Computed values

formula  symmetry  system  method  remark  result  experiment
rhombohedral TlKI2  R-3m, no. 166  at p = 4 GPa  DFT (PBEsol)  -  calculated lowest direct band-gap energy E_dir 2.637 eV  -
TiMo3Se2Te6  P3m1  -  r2SCAN+rVV10  doubtful: two programs disagree under rev-vdW-DF2  lattice parameter c 27.68 angstrom  -
TaB  Cmcm  +1% biaxial strain in the (001) plane  DFT (PBEsol)  -  near-Fermi-level density of states (DOS, window half-width ≈ 0.2 eV) 0.216 states/eV per atom; mean magnitude of the group velocity on the Fermi surface 6.602 10⁵ m/s; energy relative to the unstrained structure 3.895 meV atom⁻¹; average in-plane normal stress (+ tensile, − compressive) 6.044 GPa  -
orthorhombic SnAuSr2  Amm2, no. 38  -  MACE-MPA-0 (machine-learned potential)  doubtful: it relaxed to a cell whose proportions differ from the given one's by over 8%  enthalpy of formation -0.67 eV/atom  -
tetragonal Pb2Pt5Sc  I4/mmm, no. 139  -  r2SCAN meta-GGA  -  near-Fermi-level density of states (DOS, window half-width ≈ 0.2 eV) 0.562 states/eV per atom  -
Cr8Ru  I4/mmm  -3% biaxial strain in the (001) plane  r2SCAN meta-GGA  -  V/N 11.1 Å³/atom  -
rhombohedral cesium hexafluoroiodate(V) (CsIF6)  R-3, no. 148  -  DFT-LDA  -  enthalpy of formation -2.23 eV/atom  -
orthorhombic Al8Ni2Rh4PtIr  Imm2, no. 44  -4.5% [001] uniaxial strain  r2SCAN meta-GGA  doubtful  energy relative to the unstrained structure 4.841 meV atom⁻¹  -
trigonal W3TiS4Se4  P3m1, no. 156  -  PBEsol+DMFT  -  largest lasting magnetic moment of any d shell in the paramagnetic regime 0.023 Bohr magnetons; largest unscreened (instantaneous) d-shell local moment 1.491 Bohr magnetons; m*/m_band 1.066  -
TaZnPd6  P-6m2  -  PET-OMat-S (machine-learned potential)  -  lowest optical-branch frequency at the BZ center (negative for an imaginary mode) 26.24 1/cm  -
monoclinic TiW2S5Te  Cm, no. 8  -  vdW-DF2  -  V/N 22.6 Å³/atom  -
monoclinic Sn3Pb2O8  C2/m, no. 12  -  DFT (PBEsol)  -  G_H 32.74 GPa; E_Hill 86.43 GPa; Poisson's ratio (Voigt–Reuss–Hill average) 0.320; v_L (polycrystal) 4.084 km/s; aggregate shear-wave velocity V_S 2.102 km/s  -
cubic Cu2Ta  Fd-3m, no. 227  under biaxial strain of -0.8% in the (110) plane  OFR2  -  near-Fermi-level density of states (DOS, window half-width ≈ 0.2 eV) 1.778 states/eV per atom  -
monoclinic BiBa2Sb3O8  Cm, no. 8  -  r2SCAN+D3(BJ)  -  effective mass of electrons 2.14 mₑ  -
hexagonal tungsten mononitride (WN)  P6_3mc, no. 186  under biaxial strain of +1.6% in the (0001) plane  r2SCAN meta-GGA  -  a 5.820 angstrom; lattice parameter c 5.687 angstrom; volumetric mass density 15.76 g/cc; ⟨d_NN⟩ 2.177 angstrom; shortest N nearest-neighbour distance 2.158 angstrom; distance from N to its farthest first-shell neighbor 2.243 angstrom  unstrained WN (hexagonal, P-6m2): density = 15940 kg/m³, or 15.94 g/cm³
tetragonal ZrLa4N5  I4/m, no. 87  -  r2SCAN meta-GGA  -  K_0 141 GPa  -
triclinic C6H5FN2  P-1, no. 2  at p = 6 GPa  rVV10  -  V/N 8.0 Å³/atom  -
monoclinic Ga3In3S2Te4  Cm, no. 8  -  MACE-MPA-0+D3(BJ) (machine-learned potential)  -  G_H 11.54 GPa; E_Hill 29.43 GPa; Poisson's ratio (Voigt–Reuss–Hill average) 0.275  -
tetragonal Fe5Ta4Ti  P4/mmm, no. 123  under biaxial strain of +1.2% in the (001) plane  mBEEF  doubtful  total magnetic moment per atom 0.43 μ_B/atom  -
vacancy-ordered double perovskite Rb2SeBr6  -  -1.2% [111] uniaxial strain  TASK  -  hole effective mass m_h* harmonically averaged over directions 2.180 mₑ  -
CuSb  P21/m  at 8 GPa  AM05  -  near-Fermi-level density of states (DOS, window half-width ≈ 0.2 eV) 0.384 states/eV per atom; mean magnitude of the group velocity on the Fermi surface 10.01 10⁵ m/s  -
tetragonal Cu2BaO2  I4_1/amd, no. 141  under biaxial strain of +3% in the (110) plane  DFT (PBEsol)  -  energy relative to the unstrained structure 8.415 meV atom⁻¹; average in-plane normal stress (+ tensile, − compressive) 2.990 GPa  -
monoclinic Ta2MoSe4  C2/m, no. 12  -  DFT (PBEsol)  -  calculated band gap 0.00 eV  -
trigonal Ga2LaSi2  P-3m1, no. 164  using the LaAl2Si2 cell parameters  r2SCAN meta-GGA  -  near-Fermi-level density of states (DOS, window half-width ≈ 0.2 eV) 0.439 states/eV per atom  -